First-principles data

With PBEsol, we obtain for a free-standing 0.43 nm thick (10-10) film of Co (space group P63/mmc, No. 194) (slab of 4 atomic layers cleaved to leave Co 0.71 Å above the underlying plane on each face) (remark: not checked against measurements) an energy per atom relative to the bulk crystal at 0 K of 0.812 eV/atom and an effective surface energy γ_eff at 0 K (excess energy per nominal area) of 2.68 J/m2.